First-principles data

- delafossite CuAlO2 [R-3m], interstitial K: a hydrogen-like model (on r2SCAN's band mass) (remark: a hydrogen-like estimate) depth of the donor charge transition level from the CBM 0.12 eV, depth of the defect's deepest level from the nearer band edge 0.12 eV
- B9 Mg1 N1 [R3̄m], Fe_B: r2SCAN, against HSE06's band edges depth of the donor charge transition level from the CBM 1.20 eV, EA − EV 1.87 eV, depth of the defect's deepest level from the nearer band edge 1.17 eV, peak emission energy Eem of the defect 0.81 eV
- ordered Ge₀.₁₂₅Si₀.₈₇₅ [P4̄3m], Feᵢ: r2SCAN, against HSE06's band edges depth of the donor charge transition level from the CBM 0.57 eV, depth of the defect's deepest level from the nearer band edge 0.40 eV
- Bi2Se3 [C2/m], interstitial Ga: a hydrogen-like model (on r2SCAN+rVV10's band mass) (remark: a hydrogen-like estimate) depth of the donor charge transition level from the CBM 0.00 eV